First-principles data

When monoclinic Al5 In1 [C2/m, monoclinic] is calculated with DFT-PBE, the density ρ is 3.772 g/cm^3, the average nearest-neighbor distance ⟨dNN⟩ is 2.884 Å and the average distance between In and its 12 nearest neighbours is 2.976 Å.
When orthorhombic Co2 Hf1 Ni2 Si4 Zr1 [C222, orthorhombic] is calculated with DFT-PBEsol, the density ρ is 7.770 g/cm^3, the average nearest-neighbor distance ⟨dNN⟩ is 2.360 Å, the lattice constant a is 5.227 Å, the b lattice parameter is 9.658 Å, the c-axis length is 5.227 Å and the average distance between Co and its 4 nearest neighbours is 2.236 Å.
When triclinic Al1 As4 Ga1 In8 P6 [P1, triclinic] is calculated with DFT-PBE, the density ρ is 4.723 g/cm^3, the average nearest-neighbor distance ⟨dNN⟩ is 2.532 Å, the lattice constant a is 7.302 Å, the b lattice parameter is 8.408 Å, the c-axis length is 9.412 Å and the average distance between Ga and its 4 nearest neighbours is 2.478 Å.
When orthorhombic Cd1 Mg2 S1 Se2 [Cmc2_1, orthorhombic] is calculated with DFT-r2SCAN, the density ρ is 3.761 g/cm^3, the average nearest-neighbor distance ⟨dNN⟩ is 2.504 Å, the lattice constant a is 12.54 Å, the b lattice parameter is 7.262 Å, the c-axis length is 6.805 Å and the average distance between Cd and its 4 nearest neighbours is 2.610 Å.
When monoclinic Ga2 N1 P1 [C2/m, monoclinic] is calculated with DFT-r2SCAN, the density ρ is 4.896 g/cm^3, the average nearest-neighbor distance ⟨dNN⟩ is 1.901 Å, the lattice constant a is 12.00 Å, the b lattice parameter is 3.520 Å, the c-axis length is 6.023 Å and the lattice parameter β (conventional cell) is 100.6 °.
When HfSnGe2Si4O16 [C2] is calculated with DFT-PBE, the density ρ is 3.310 g/cm^3, the average nearest-neighbor distance ⟨dNN⟩ is 1.672 Å, the lattice constant a is 16.52 Å, the b lattice parameter is 7.392 Å, the c-axis length is 7.425 Å and the lattice parameter β (conventional cell) is 116.2 °.
We ran DFT-PBE on orthorhombic Ag1 Co1 In4 Ni5 Pd1 [Pmm2, orthorhombic] and found that its density ρ is 8.371 g/cm^3, its average nearest-neighbor distance ⟨dNN⟩ is 2.571 Å, its lattice constant a is 4.439 Å, its b lattice parameter is 5.158 Å, its c-axis length is 8.889 Å and its average distance between Ni and its 10 nearest neighbours is 2.607 Å.
When cubic Al1 B3 P4 [P-43m, cubic] is calculated with DFT-PBEsol, the density ρ is 2.780 g/cm^3, the average nearest-neighbor distance ⟨dNN⟩ is 2.050 Å, the lattice constant a is 4.784 Å, the average distance between B and its 4 nearest neighbours is 2.025 Å and the average distance between Al and its 4 nearest neighbours is 2.228 Å.
We ran DFT-PBEsol on monoclinic Bi1 Ge2 Sb3 Se3 Te5 [Cm, monoclinic] and found that its density ρ is 6.325 g/cm^3, its average nearest-neighbor distance ⟨dNN⟩ is 2.732 Å, its lattice constant a is 13.02 Å, its b lattice parameter is 5.930 Å, its c-axis length is 11.88 Å and its lattice parameter β (conventional cell) is 114.2 °.
When trigonal Ag1 Cr2 O8 Rb3 [P-3m1, trigonal] is calculated with DFT-PBE, the density ρ is 3.919 g/cm^3, the average nearest-neighbor distance ⟨dNN⟩ is 1.985 Å, the lattice constant a is 6.070 Å, the c-axis length is 7.919 Å and the average nearest-neighbor distance for rubidium atoms is 2.910 Å.
When SnGeSe2S2 [P2/m] is calculated with PBE+D3(BJ), the density ρ is 5.070 g/cm^3, the average nearest-neighbor distance ⟨dNN⟩ is 2.521 Å, the lattice constant a is 5.926 Å, the b lattice parameter is 3.633 Å, the c-axis length is 6.293 Å and the lattice parameter β (conventional cell) is 91.86 °.
When orthorhombic Ba1 O6 Pb2 Sr1 [Imm2, orthorhombic] is calculated with DFT-r2SCAN, the density ρ is 7.929 g/cm^3, the average nearest-neighbor distance ⟨dNN⟩ is 2.254 Å, the lattice constant a is 6.006 Å, the b lattice parameter is 8.463 Å, the c-axis length is 6.059 Å and the average distance between Ba and its 5 nearest neighbours is 2.744 Å.
We ran DFT-PBEsol on rhombohedral Ga1 In1 O3 [R-3, rhombohedral] and found that its density ρ is 6.896 g/cm^3, its average nearest-neighbor distance ⟨dNN⟩ is 1.988 Å, its lattice constant a is 5.242 Å, its c-axis length is 14.12 Å and its average distance between Ga and its 6 nearest neighbours is 2.015 Å.
We ran DFT-PBEsol on Nb2O5 [Pmmn] and found that its density ρ is 4.536 g/cm^3, its average nearest-neighbor distance ⟨dNN⟩ is 1.860 Å, its lattice constant a is 3.819 Å, its b lattice parameter is 12.89 Å, its c-axis length is 3.953 Å and its average distance between Nb and its 6 nearest neighbours is 2.003 Å. In the lab, Nb2O5 (phase not stated) shows a density of 4.6 g/cm³ (given as specific gravity).
We ran DFT (LDA) on rhombohedral Al1 Ga1 O4 Zn1 [R3m, rhombohedral] and found that its density ρ is 5.330 g/cm^3, its average nearest-neighbor distance ⟨dNN⟩ is 1.908 Å and its average distance between Al and its 6 nearest neighbours is 2.002 Å.
We ran DFT-r2SCAN on SnSi3 [Fmm2] and found that its density ρ is 3.408 g/cm^3, its average nearest-neighbor distance ⟨dNN⟩ is 2.420 Å, its lattice constant a is 4.026 Å, its b lattice parameter is 9.647 Å, its c-axis length is 10.18 Å and its average distance between Si and its 4 nearest neighbours is 2.450 Å.
When orthorhombic TiAl (titanium aluminide) [Amm2, orthorhombic] is calculated with DFT-PBE, the density ρ is 3.787 g/cm^3, the average nearest-neighbor distance ⟨dNN⟩ is 2.740 Å, the lattice constant a is 4.489 Å, the b lattice parameter is 8.291 Å, the c-axis length is 5.290 Å and the average distance between Ti and its 12 nearest neighbours is 2.867 Å. Experiment gives TiAl (P4/mmm) a density of 3.91 g/cm³.
When rhombohedral Al1 Ga1 O6 Sc2 [R3, rhombohedral] is calculated with DFT-PBEsol, the density ρ is 4.532 g/cm^3, the average nearest-neighbor distance ⟨dNN⟩ is 1.957 Å, the average distance between Ga and its 6 nearest neighbours is 2.038 Å and the average distance between Al and its 6 nearest neighbours is 1.943 Å.
When Ti2Nb2C3N [I4/mmm] is calculated with DFT-PBEsol, the density ρ is 6.656 g/cm^3, the average nearest-neighbor distance ⟨dNN⟩ is 2.165 Å, the lattice constant a is 4.356 Å, the c-axis length is 8.721 Å, the average distance between N and its 6 nearest neighbours is 2.191 Å and the average distance between C and its 6 nearest neighbours is 2.175 Å.
When cubic C5 Si3 [P-43m, cubic] is calculated with DFT-PBE, the density ρ is 3.230 g/cm^3, the average nearest-neighbor distance ⟨dNN⟩ is 1.746 Å, the lattice constant a is 4.202 Å, the average distance between C and its 4 nearest neighbours is 1.792 Å and the average distance between Si and its 4 nearest neighbours is 1.876 Å.
We ran DFT-PBE on orthorhombic Al2 N5 Sc2 Y1 [Immm, orthorhombic] and found that its density ρ is 4.488 g/cm^3, its average nearest-neighbor distance ⟨dNN⟩ is 2.147 Å, its lattice constant a is 3.130 Å, its b lattice parameter is 4.560 Å, its c-axis length is 15.70 Å and its average distance between Sc and its 6 nearest neighbours is 2.243 Å.
When MgGeTi2O6 [R3] is calculated with DFT-PBE, the density ρ is 4.254 g/cm^3, the average nearest-neighbor distance ⟨dNN⟩ is 1.944 Å, the lattice constant a is 5.198 Å, the c-axis length is 14.44 Å and the average distance between Ti and its 6 nearest neighbours is 2.007 Å.
When Hf3GeSi2N8 [Pm] is calculated with DFT-PBEsol, the density ρ is 6.726 g/cm^3, the average nearest-neighbor distance ⟨dNN⟩ is 1.848 Å, the lattice constant a is 8.253 Å, the b lattice parameter is 3.174 Å, the c-axis length is 8.349 Å and the lattice parameter β (conventional cell) is 118.8 °.
We ran DFT-PBE on K3RbCd4Cl12 [Im-3m] and found that its density ρ is 3.095 g/cm^3, its average nearest-neighbor distance ⟨dNN⟩ is 2.840 Å, its lattice constant a is 10.50 Å, its average distance between Rb and its 12 nearest neighbours is 3.728 Å and its average distance between K and its 12 nearest neighbours is 3.705 Å.
We ran DFT-PBEsol on triclinic N2 Nb3 P4 Ta3 [P1, triclinic] and found that its density ρ is 9.644 g/cm^3, its average nearest-neighbor distance ⟨dNN⟩ is 2.383 Å, its lattice constant a is 4.504 Å, its b lattice parameter is 5.962 Å, its c-axis length is 7.095 Å and its average distance between P and its 6 nearest neighbours is 2.458 Å.
When Hf2GeSiO8 [C2/m] is calculated with DFT (LDA), the density ρ is 7.836 g/cm^3, the average nearest-neighbor distance ⟨dNN⟩ is 1.861 Å, the b lattice parameter is 5.953 Å, the c-axis length is 4.575 Å, the lattice parameter β (conventional cell) is 91.06 ° and the average distance between Hf and its 6 nearest neighbours is 2.044 Å.
When monoclinic Ge1 Li4 O6 Si1 [Cm, monoclinic] is calculated with DFT-PBEsol, the density ρ is 3.038 g/cm^3, the average nearest-neighbor distance ⟨dNN⟩ is 1.757 Å, the lattice constant a is 5.424 Å, the b lattice parameter is 9.504 Å, the c-axis length is 4.759 Å and the lattice parameter β (conventional cell) is 90.18 °.
We ran DFT-PBE on monoclinic O1 Pb4 S1 Se1 Te1 [P2/m, monoclinic] and found that its density ρ is 7.987 g/cm^3, its average nearest-neighbor distance ⟨dNN⟩ is 2.765 Å, its lattice constant a is 7.345 Å, its b lattice parameter is 4.341 Å, its c-axis length is 7.512 Å and its lattice parameter β (conventional cell) is 109.9 °.
We ran DFT-r2SCAN on triclinic Hf2 S3 Se4 Sn2 Te1 [P1, triclinic] and found that its density ρ is 4.825 g/cm^3, its average nearest-neighbor distance ⟨dNN⟩ is 2.468 Å, its lattice constant a is 6.779 Å, its b lattice parameter is 6.896 Å, its c-axis length is 8.562 Å and its average distance between S and its 2 nearest neighbours is 2.406 Å.
When tetragonal Al1 In1 Sb2 [P4/mmm, tetragonal] is calculated with DFT-PBEsol, the density ρ is 6.291 g/cm^3, the average nearest-neighbor distance ⟨dNN⟩ is 2.932 Å, the average distance between In and its 6 nearest neighbours is 2.941 Å and the average distance between Al and its 6 nearest neighbours is 2.941 Å.
When orthorhombic Cd1 Mg3 S1 Se1 Te2 [Pmm2, orthorhombic] is calculated with DFT-PBEsol, the density ρ is 3.968 g/cm^3, the average nearest-neighbor distance ⟨dNN⟩ is 2.593 Å, the lattice constant a is 4.356 Å, the b lattice parameter is 8.717 Å, the c-axis length is 6.078 Å and the average distance between Te and its 4 nearest neighbours is 2.760 Å.
When tetragonal Ca1 O6 Sn2 Sr1 [I-42m, tetragonal] is calculated with DFT-PBE, the density ρ is 5.723 g/cm^3, the average nearest-neighbor distance ⟨dNN⟩ is 2.170 Å, the lattice constant a is 5.681 Å, the c-axis length is 8.291 Å and the average distance between Sn and its 6 nearest neighbours is 2.078 Å.